Calculated properties

Crystal & Space group & Case & Functional & Remark & Result \\
\hline
Si–N bond scission by NH₄⁺/HF₂⁻ in water for the Si(NH₂)₂(OH)-N(SiH₃)₂ cluster model of silicon nitride & - & explicit solvation by 3 extra waters, 1 molar etchant in preassociated form, associative channel & ωB97M-V/SMD//B3LYP-D4 & this method missed its lab check; probably overstates the barrier, as another protonated group would leave first; another path, with a much lower barrier, may be taken instead; ωB97M-V's Si-N barriers are far below those from measured etch rates & Gibbs free energy of activation ΔG‡ at 25 °C for the greatest climb from the reactants or any previously reached minimum 81.1 kJ/mol; log10 of the reaction rate per bond in 1/s from the Eyring equation at 25 °C with the preassociated etchant complex at 1 M -1.4 \\
GaP & - & (V(Ga) + S(P)) complex, minimum-energy configuration at every charge state & DD-r2SCAN & not checked against measurements & lowest principal value of the force dipole tensor at defect charge q = -2, Fermi level at the top of the valence band (positive when it dilates the crystal) -6.4 eV; intermediate principal double-force moment of the defect (elastic dipole, positive = expansive), charge -2, Fermi level at the top of the valence band -6.4 eV; largest eigenvalue of the defect force-dipole tensor at charge -2, with the Fermi level at the valence band edge (positive when the defect expands the lattice) -5.8 eV \\
Sn_Ga near the a-HfO₂/a-InGaZnO₄ interface & - & 1.1 Å into the amorphous InGaZnO4 from interface 1, at a site bonded to 5 O, Fermi level at the VBM of amorphous InGaZnO4, against grey Sn and α-Ga & HISS & one site in one model; a lower state of another sort isn't counted; a hybrid's energy for a metal is a doubtful reference; not checked against measurements & formation energy, charge state +1 -2.12 eV \\
the gas-phase reaction MoOCl4 + Si(OCH3)(OSiH3)3 → MoO(CH3O)Cl3 + SiCl(OSiH3)3 & - & second reactant: a molecular model of a methoxy group; surface modeled: silica & ωB97M-V//ωB97X-D3(BJ) & not checked against measurements & ΔG_rxn (100 °C, 1 bar) -22.8 kJ/mol; ΔG_rxn (200 °C, 1 bar) -22.8 kJ/mol; ΔG_rxn (300 °C, 1 bar) -22.9 kJ/mol; ΔG_rxn (400 °C, 1 bar) -23.0 kJ/mol \\
amorphous In-Zn oxide (In:Zn = 1:5) & - & Zn atom (bonded to 4 O; 3.87 Å from the defect) (the lower in coupling of 2 such) at interstitial H (charge +1; as a hydroxyl; nearest metals Zn at 2.4 Å, Zn at 2.4 Å, Zn at 2.6 Å, Zn at 2.6 Å and In at 2.7 Å) & DFT-r2SCAN & such values missed their lab check; a learned potential made the glass; the sign means little, as η is near 1 & electric quadrupole interaction constant C_Q(⁶⁷Zn) -22.8 MHz; EFG tensor asymmetry 1 \\
clean Co(0001) & - & C atom (in C2H5N; bonded to 2 H and N, and to 2 Co of the surface) of the adsorbed product of the step NMe2* → MeN=CH2* + H* (earlier: NMe2 is adsorbed alone), adsorbed at a surface density of 1.19 × 10¹⁴ per cm² & r2SCAN on r2SCAN+rVV10 geometries & the product may have lower forms & ground-state q_Bader(C) 0.23 e; C Bader charge (core-hole state, incl. hole charge) -0.79 e; adsorbate Bader electron gain in the core-hole state (overstates charge transfer) 0.86 \\
amorphous ternary oxide containing gallium and zinc in a mole ratio of 5 to 1 & - & Zn atom (bonded to 4 O at 1.93 to 2.09 Å), quenched structure 7, no defects & DFT-r2SCAN & such values missed their lab check; a learned potential made the glass & electric quadrupole interaction constant C_Q(⁶⁷Zn) 23.1 MHz; EFG tensor asymmetry 0.39 \\
(0001) surface of β-Si₃N₄ bearing 6.0 NH₂ and 6.0 NH per square nanometer & - & band of the bend of NH bonded to Hf and N (mixed with the twist of NH2 bonded to Hf and N; one mode per cell) at the reacting site after the step N-HfCl3* + N2H4 → N-HfCl2(NHNH2)* + HCl (earlier: HfCl4 binds at N-H and loses Cl as HCl), A_cell = 1.5 nm² & rev-vdW-DF2 & such values missed their lab check in r2SCAN+rVV10; the product may have lower forms & harmonic vibrational frequency 1329 cm-1 \\
alpha-quartz SiO₂ & P3₂21 & (Liᵢ + S(O)) complex, total spin moment of 0 μB in the +1 charge state and 1 μB in the 0 charge state & DFT-r2SCAN & a lower electronic state was found; one charge is never the lowest (negative U); the pair isn't bound at some charges; one vibration describes it poorly; from an extrapolated curve; such values missed their lab check & electron–phonon coupling strength (Huang–Rhys factor) in charge state 0, from the geometry of charge state +1 86 \\
Si dangling bond back-bonded to three C atoms near the SiO₂/4H-SiC(1-100) interface & - & 0.2 Å into the 4H-SiC from interface 1, total charge 0, reaction: Si• + HF → Si-F + H & HISS & one path at one site in one model; the released atom ends up bonded, not free; the products have a lower arrangement; not checked against measurements & energy of the final state relative to the initial state 0.13 eV \\
GaAs & - & (V(Ga) + N(As)) complex, minimum-energy configuration at every charge state & DD-r2SCAN & the spin is unsure & (-1/-2) thermodynamic transition level above the valence band edge 0.45 eV; pressure dependence of the (-1/-2) level above EV, d(ET − EV)/dP -3 meV/GPa; pressure dependence of the (-1/-2) level depth below EC, d(EC − ET)/dP 116 meV/GPa \\
gas-phase dissociative ionization e⁻ + MoCpMe2 → MoMe2 + Cp⁺ + 2 e⁻ & - & - & CCSD(T)//ωB97X-D3(BJ) & not checked against measurements; a ground state's spin is unsure & thermochemical threshold at 0 K 11.86 eV \\
ordered Ga₀.₂₅Al₀.₇₅P & P-43m & point defect Ru(Al), alloy with an ordered atomic arrangement & G0W0@r2SCAN + r2SCAN relaxation energies & less sure for a partly filled d or f shell; not converged with the cell's size; not checked against measurements & (+1/0) thermodynamic transition level above the valence band edge 1.27 eV \\
C & Fd-3m & point defect Zr(C), total spin moment of 1 μB in the +1 charge state and 0 μB in the 0 charge state & DFT-HSE06 & such barriers missed their lab check, and real ones can be far lower & Marcus activation energy for hole capture by the defect in charge state 0 0.03 eV \\
Al(CH₃)₃(ads) → Al(CH₃)₂(ads) + CH₃(ads) on Rh(111) at an acac precoverage of 1.9 nm⁻² & - & 1.57 nm² cell, acac: acetylacetonate & rev-vdW-DF2 & - & TS Al···C distance (bond cleavage) 2.77 angstrom; ν‡ (magnitude of the imaginary frequency, fixed slab) 88 cm-1; net Bader charge of the adsorbate at the transition state 0.85 e; zero-point energy correction to the forward activation energy -0.01 eV \\
gaseous BBr & - & name: boron monobromide & binary-encounter-Bethe (BEB) theory on G0W0 levels//ωB97X-D3(BJ) & not checked against measurements & energy of the electron-impact ionisation cross-section maximum 62 eV \\
decomposition of adsorbed RuCl₂(CO)₃ to adsorbed RuCl₂(CO)₂ and adsorbed CO on Ru(0001) with 3.9 preadsorbed Cl atoms per nm² & - & lateral cell area: 1.02 nm² & RPBE//rev-vdW-DF2 & the layer rearranges into a higher form than its reference, and a lower one may exist; the saddle has no imaginary mode on a rigid slab & activation energy from the adsorbed reactant 0.33 eV \\
two-dimensional ZrOI₂ monolayer with the NbOI₂-type lattice & - & structure relaxed starting from a polar configuration & r2SCAN+rVV10 & not checked against measurements; it has no polar well & thickness measured from the bottom atomic plane to the top atomic plane 4.19 angstrom \\
Co(iPr-amd)2 adsorbed on Si-terminated CoSi2(111) precovered with 0.7 iPr-amd per nm² & - & 1.49 nm² cell, iPr-amd: N,N'-diisopropylacetamidinate & optB88-vdW//rev-vdW-DF2 & the same calculation in rev-vdW-DF2 missed its lab check on clean surfaces; it binds differently on the clean surface & E_ads − E_ads(clean surface), positive if weaker 0.90 eV \\
monoclinic HfO₂ & P2₁/c & (Fᵢ + Ba(Hf)) complex, charge 0, spin 1/2, about C1 symmetry, nucleus: Hf with 7 O at 2.05 to 2.26 Å, 2.23 Å from the atom with the most spin & DFT-HSE06 & a lower, rearranged state exists; the isotropic part lacks core polarization & isotropic component of the ¹⁷⁷Hf hyperfine tensor -12.8 MHz; axial part (A∥ − A_iso)/2 of the ¹⁷⁷Hf hyperfine tensor -0.44 MHz \\
amorphous In-Zn oxide (In:Zn = 2:1) & - & O atom (bonded to 3 In and 1 Zn; 2.84 Å from the defect) at two interstitial H from a split H2 (charge 0; as one H on metal and a hydroxyl; the metals nearest to either H are Zn at 1.6 Å, Zn at 1.7 Å, In at 2.6 Å, Zn at 2.6 Å and In at 2.6 Å) & DFT-r2SCAN & such values missed their lab check; a learned potential made the glass & ¹⁷O C_Q -3.25 MHz; EFG tensor asymmetry 0.68 \\
Ni adatom at a close-packed W(110) step & - & - & r2SCAN+rVV10 & the slab's magnetism may be an artefact & closest W contact distance at the base of the step 2.35 angstrom; Bader atomic charge at the step foot -0.42 e; absolute value of the Hirshfeld magnetic moment at the step's foot 0.01 μ_B \\
a-In–Ga–Zn–O with cation ratio In:Ga:Zn = 4:2:3 & - & metal with a share of the trapped electrons at an O vacancy (charge 0) & r2SCAN ΔSCF & not checked against measurements; a learned potential made the glass; some sites may ionize in a larger cell & average Ga 2p binding energy shift for 11 sites occupied by Ga, with respect to the Ga average in the defect-free film -0.35 eV; Ga 2p XPS binding-energy shift from the element's average in the defect-free film (lowest of 11 sites occupied by Ga) -0.73 eV; ΔBE(Ga 2p) relative to the Ga mean in the defect-free film (max of 11 Ga sites) -0.05 eV; 1σ of the Ga 2p CLS (N = 11 sites with Ga as that atom) 0.22 eV \\
the reaction Ni(EtCp)* → Ni(cyclo[C(CHCH3)CHCHCHCH])* + H* on Ni/Si-terminated NiSi(010) (axes b < a < c) & - & - & rev-vdW-DF2 & this method puts whole depositions too far uphill; a bond is so stretched that an adsorbate may be little more than its pieces & reaction energy at infinite separation of the adsorbed species -0.39 eV \\